Simulation summary

[r2SCAN] YbAgSb [Pnma, #62]: shortest Ag–Sb distance = 2.85 Å, shortest Yb–Sb distance = 3.14 Å
[r2SCAN] Y6Cu2C [P21/c, #14]: shortest Y–C distance = 2.45 Å, shortest Y–Cu distance = 2.83 Å
[r2SCAN] YBe13 [Fm-3c]: minimum Be–Be interatomic distance = 2.14 Å, shortest Y–Be distance = 3.00 Å
[r2SCAN] LaInGe [P3m1]: shortest In–Ge distance = 2.74 Å, shortest La–Ge distance = 3.10 Å
[r2SCAN+rVV10] Ba2SiP3 [Cmce, #64]: shortest Si–P distance = 2.18 Å, shortest Ba–P distance = 3.18 Å
[r2SCAN+rVV10] C15H15N5O2 [P-1, #2]: shortest H–N distance = 1.03 Å, shortest C–H distance = 1.08 Å, shortest O–N distance = 1.22 Å, minimum N–N interatomic distance = 1.28 Å, shortest C–N distance = 1.32 Å, minimum C–C interatomic distance = 1.38 Å
[r2SCAN+U] Fr2UCl6 [P-3m1, #164]: shortest U–Cl distance = 2.64 Å, shortest Fr–Cl distance = 3.78 Å
[r2SCAN+rVV10] Tl2BaCeSe4 [P2/m, #10]: shortest Ce–Se distance = 2.82 Å, shortest Ba–Se distance = 3.19 Å, shortest Tl–Se distance = 3.20 Å